DFT results

1. YZnPO (11-20) in R-3m, 9.6 Å thin film: PBE (remark: doubtful: it includes the strain energy of another functional's geometry) γ_surf 1.0 J/m²
2. theta-Al2O3 (100), 5.8 Å thin film: PBEsol+D3(BJ) (remark: doubtful: it includes the strain energy of another functional's geometry) γ_surf 1.3 J/m²; vs observed: Al2O3 (phase not stated): mean surface energy = 0.905 J/m² (polycrystal)
3. BaTaSbO6 in P312, (11-20) surface, 5.4 Å film: PBE (remark: doubtful: it includes the strain energy of another functional's geometry) γ_surf 0.7 J/m²
4. PtNiGeSi (110) in P4mm, 7.1 Å thin film: PBE γ_surf 0.7 J/m²
5. V2CrFe (110) in P4/mmm, 4.0 Å thin film: PBEsol (remark: doubtful) γ_surf 3.1 J/m²
6. Al4GeO8 (001) in C2/m, 22.7 Å thin film: rigid-ion Morse (force field) γ_surf 2.4 J/m²
7. HfSiTe (100) in P4/nmm, 3.7 Å thin film: r2SCAN (remark: doubtful: it includes the strain energy of another functional's geometry) γ_surf 1.4 J/m²
8. TaNbTe8 in P422, (100) surface, 19.9 Å film: PET-MAD-S 1.6 (machine-learned potential) γ_surf 0.1 J/m²
9. InGaS3 in C2/m, (001) surface, 14.0 Å film: r2SCAN γ_surf 0.8 J/m²
10. AgBiS2 (11-20) in R-3m, 4.0 Å thin film: PBE γ_surf 0.2 J/m²
11. α-quartz SiO2 (0001) in P3221, 7.3 Å thin film: PET-MAD-S 1.6 (machine-learned potential) γ_surf 2.5 J/m²; vs observed: SiO2 (quartz, P3121): mean surface energy = 0.78 J/m² (powder)
12. WMo6 (001) in C2/m, 10.4 Å thin film: RPBE (remark: doubtful: it includes the strain energy of another functional's geometry) γ_surf 3.1 J/m²
13. YIn2N3 (010) in Immm, 9.6 Å thin film: rev-vdW-DF2 γ_surf 1.1 J/m²
14. In2NAs (11-20) in P3m1, 3.9 Å thin film: PBE γ_surf 0.2 J/m²
15. Ga3AlIn2N6 (10-10) in P31m, 4.9 Å thin film: optB88-vdW (remark: doubtful: it includes the strain energy of another functional's geometry) γ_surf 1.8 J/m²
16. t-ZrO2 (100), 5.4 Å thin film: MACE-MPA-0 (machine-learned potential) γ_surf 1.5 J/m²; vs observed: ZrO2 (tetragonal, P42/nmc): mean surface energy = 0.9 J/m² (powder, nanostructure, surface enthalpy, nanocrystalline, area from XRD crystallite size, oxide melt solution calorimetry)